Computed values

compound; space group; system; theory; remark; result
IrGe4; P3121; -; AM05; -; density of electronic states g(E) within roughly 0.4 eV on either side of the Fermi level 0.241 states/eV per atom
Nb₂TiSe₆; -; 2D sheet; vdW-DF-C09; -; density of electronic states g(E) within roughly 0.4 eV on either side of the Fermi level 0.566 states/eV per atom
Ti₂ZnN MAX phase; -; mercury substitutional on zinc, 12.5% Hg; LDA; -; density of electronic states g(E) within roughly 0.4 eV on either side of the Fermi level 0.555 states/eV per atom
Rb₂Mo₃As₃; P6̄m2, No. 187; neutral antisite molybdenum on the arsenic sublattice (site 1 of 2), 32-atom cell; r2SCAN+rVV10; -; density of electronic states g(E) within roughly 0.4 eV on either side of the Fermi level 0.421 states/eV per atom
TiWB₂; Amm2, No. 38; -; HISS; -; density of electronic states g(E) within roughly 0.4 eV on either side of the Fermi level 0.161 states/eV per atom
Sr3CaZr4N8; C2/m; -; LDA; -; density of electronic states g(E) within roughly 0.4 eV on either side of the Fermi level 0.211 states/eV per atom
Fe₁₀Ga₅Sn; Immm, No. 71; -; PBEsol; -; "density of electronic states g(E) within roughly 0.4 eV on either side of the Fermi level 0.926 states/eV per atom; electron spin polarization in an energy window around EF -54.57 %; largest single-site spin moment (m_max) 2.144 μ_B"
Sc₈As₃PSe₄; R3̄m, No. 166; -; HSE06; -; "density of electronic states g(E) within roughly 0.4 eV on either side of the Fermi level 0.327 states/eV per atom; enthalpy of mixing ΔH_mix from the R3̄m end members Sc₂AsSe and Sc₂PSe 1.587 meV atom⁻¹"
IrCo₅Ni₄; P3m1, No. 156; -; PBEsol; doubtful; "density of electronic states g(E) within roughly 0.4 eV on either side of the Fermi level 1.197 states/eV per atom; electron spin polarization in an energy window around EF -48.98 %"
SrNi₄Ga₂; I4/mcm, No. 140; -; PBEsol; -; "density of electronic states g(E) within roughly 0.4 eV on either side of the Fermi level 0.803 states/eV per atom; G_Hill 33.66 GPa; Hill-averaged Young's modulus 92.40 GPa; second-order elastic constant C11 187.1 GPa; second-order elastic constant C12 72.71 GPa; second-order elastic constant C13 86.51 GPa"
Fe5Al2; R-3m; -; LDA; -; "density of electronic states g(E) within roughly 0.4 eV on either side of the Fermi level 0.707 states/eV per atom; electron spin polarization in an energy window around EF -35.70 %; largest single-site spin moment (m_max) 2.495 μ_B"
Cd3CoO4; Pm-3m; -; WC; not the ground state; "density of electronic states g(E) within roughly 0.4 eV on either side of the Fermi level 0.526 states/eV per atom; electron spin polarization in an energy window around EF -83.45 %; largest single-site spin moment (m_max) 2.564 μ_B"
Co2NiCu3Al6; Cm; Zn substituting for Cu (site 2 of 3), 1 in 9; HSE06; -; "density of electronic states g(E) within roughly 0.4 eV on either side of the Fermi level 0.187 states/eV per atom; electron spin polarization in an energy window around EF -14.55 %; largest single-site spin moment (m_max) 1.478 μ_B"
Ag₂CuAl₉; P3̄, No. 147; neutral antisite copper on the silver sublattice, 36-atom cell; PBEsol; -; density of electronic states g(E) within roughly 0.4 eV on either side of the Fermi level 0.367 states/eV per atom
La₂Cu₃Al; P6₃/mmc, No. 194; -; r2SCAN; -; density of electronic states g(E) within roughly 0.4 eV on either side of the Fermi level 0.466 states/eV per atom
Ti₃NbC₂N₂; Pm, No. 6; -; r2SCAN; -; density of electronic states g(E) within roughly 0.4 eV on either side of the Fermi level 0.348 states/eV per atom